Computed values

Within SCAN, SrCdSi (P6_3/mmc, No. 194) (remark: doubtful: it includes the strain energy of another functional's geometry) is found to have an E_form of -0.43 eV atom⁻¹.
Within PBEsol, Mg2AuAg (Fm-3m, No. 225) (relaxed from I4/mmm) is found to have an E_form of -0.44 eV atom⁻¹.
La2YMg (Pmmm, No. 47) was studied in r2SCAN+SOC, where its E_form equals -0.01 eV atom⁻¹.
Ti2FeIr2PdAl2 (P-4m2, No. 115) was studied in LAK (remark: doubtful: it includes the strain energy of another functional's geometry), where its E_form equals -0.82 eV atom⁻¹.
Within r2SCAN, TaW2Ru (F-43m, No. 216) is found to have an E_form of -0.05 eV atom⁻¹.
Within PBEsol, Mg2ZnCd3Se6 (P1) is found to have an E_form of -0.79 eV atom⁻¹.
Within GAM, Ra2YMoO6 (Fm-3m) is found to have an E_form of -2.33 eV atom⁻¹.
AuGaSn (F-43m, No. 216) was studied in HSE06 (remark: doubtful: it includes the strain energy of another functional's geometry), where its E_form equals -0.13 eV atom⁻¹.
Ga3Al2N4Sb (Cm) was studied in r2SCAN+SOC (remark: doubtful: it includes the strain energy of another functional's geometry), where its E_form equals -0.57 eV atom⁻¹.
Within r2SCAN, PtAuCuZn (Pmmm, No. 47) is found to have an E_form of -0.32 eV atom⁻¹.
RbNaLi2Te2 (P4mm, No. 99) was studied in r2SCAN, where its E_form equals -1.20 eV atom⁻¹.
La3Bi2Se (Immm, No. 71) was studied in PBEsol, where its E_form equals -1.36 eV atom⁻¹.